{"compound": "O3-NaCoO2", "space_group": "R-3m", "method": "GGA-PBEsol", "elastic constant C44 [GPa]": 76.85, "highest zone-centre vibration of the computed cell [cm⁻¹]": 576.9, "Poisson's ratio (Hill average)": 0.246, "longitudinal speed of sound in a polycrystal [km/s]": 7.366, "transverse speed of sound in a polycrystal [km/s]": 4.276, "elastic Debye temperature [K]": 672.4}
{"compound": "Pt2Si3", "space_group": "P-3m1, no. 164", "method": "GGA-PBEsol", "formation energy [eV per atom]": -0.39}